Relaxed structures from a DFT study of one Bi atom on free-standing monolayer 1T-ZrS2 with one S vacancy in the upper face

They can include metastable forms and reference structures, such as a clean host or a free molecule. Learned potentials proposed many of the starting structures, and made any amorphous part.

A slab (S31Zr16), relaxed in r2SCAN+rVV10:
47
Lattice="14.7135 0 0 -7.3568 12.7423 0 0 0 17" pbc="T T F"
S 1.796 5.289 6.927
S 9.126 5.289 6.925
S -1.894 11.682 6.928
S 3.6 2.097 7.023
S 7.323 2.097 7.024
S -1.895 5.28 6.962
S 5.461 5.323 7.023
S -3.748 8.49 6.963
S -0.043 8.491 6.964
S -0.145 2.054 7.113
S 11.066 2.053 7.112
S 3.627 8.588 7.113
S 7.296 8.585 7.112
S -5.665 11.619 7.113
S 1.876 11.619 7.115
Zr -0.014 4.297 8.41
Zr 10.935 4.297 8.409
Zr -1.895 7.42 8.351
Zr 1.75 7.352 8.41
Zr 9.173 7.353 8.411
Zr -3.66 10.611 8.412
Zr -0.133 10.612 8.415
Zr 1.783 1.048 8.478
Zr 9.14 1.049 8.479
Zr 5.461 1.054 8.469
Zr 3.626 4.232 8.469
Zr 7.295 4.232 8.466
Zr 5.462 7.42 8.479
Zr 12.818 1.366 8.787
Zr 3.346 10.448 8.787
Zr 7.577 10.446 8.786
S 1.781 3.188 9.893
S 5.462 3.173 9.916
S 9.142 3.189 9.892
S -0.081 6.372 9.86
S 3.607 6.352 9.893
S 7.316 6.352 9.893
S 11.004 6.372 9.86
S -1.896 9.513 9.862
S 5.463 9.605 9.909
S -3.723 12.72 9.895
S -0.069 12.72 9.895
S 3.674 12.7 9.911
S 7.248 12.698 9.909
S -1.895 3.366 10.072
S -5.405 9.446 10.074
S 1.617 9.445 10.075
